Computed values

Hf diffusion along the (10-12)[1-210] symmetric tilt grain boundary in hcp Ru
functional: DFT-r2SCAN
remark: this method missed its lab check
segregation energy from its most stable site in bulk Ru (negative if bound): -0.87 eV